Computed values

HfZr3Ge2Si6 (space group C2) / DFT (PBEsol) / average DOS within approximately ±0.4 eV of the Fermi level: 0.328 states/eV per atom / mixing enthalpy with respect to C2 Hf$_2$GeSi$_3$ and C2 Zr$_2$GeSi$_3$: -0.252 meV atom⁻¹